Simulation summary

Within r2SCAN ΔSCF on r2SCAN+rVV10 geometries, a Ru atom (in C14H17Ru; bonded to 7 C, and to 3 Ta of the surface) of reacted Ru(EtCp)2 (split into C14H17Ru (on Ta) and H (on Ta)) on bare Ta(110) slab (areal coverage of 0.81 per square nanometer) (remark: its lab check passed, but had no case like this; its calibration, in a metal, may not carry over; other products may be lower; less sure for a transition metal in a compound) is found to have a binding energy of the Ru 3d5/2 photoemission line (zero at the Fermi level, calibrated using one measured line) of 279.65 eV.
Within PBEsol ΔSCF on r2SCAN+rVV10 geometries, a surface Ru atom (bonded to H and 9 Ru, and to Si of the adsorbate; 1.1 Å below the adsorbate-free surface's top heavy atom) beside reacted SiH3(NEt2) (split into C4H11NSi (on O and Ru) and 2 × H (on Ru)) on Ru(0001) slab with an ordered (2×2) overlayer of O adatoms in threefold hcp positions (¼ monolayer) (areal coverage of 0.99 per square nanometer) (remark: its lab check passed, but had no case like this; other products may be lower) is found to have a binding energy of the Ru 3d5/2 photoemission line (zero at the Fermi level, calibrated using one measured line) of 279.65 eV and a Ru 3d5/2 chemical shift referenced to the substrate's own Ru 3d5/2 line of -0.35 eV.
Within HSE06 ΔSCF on r2SCAN+rVV10 geometries, a Ru atom (in a molecule with no bond to the surface; bonded to 10 C) of intact adsorbed RuCp2 on a-Al2O3 with OH coverage of 7.2 nm⁻² (areal coverage of 0.90 per square nanometer) (remark: its lab check passed, but had no case like this; one small patch, and a learned potential made the glass; the surface is metastable, as it has a lower form; its calibration, in a metal, may not carry over; less sure for a transition metal in a compound) is found to have a Ru 3d5/2 binding energy (referenced to the vacuum level of the adsorbate-free surface, calibrated to one measured line) of 285.24 eV.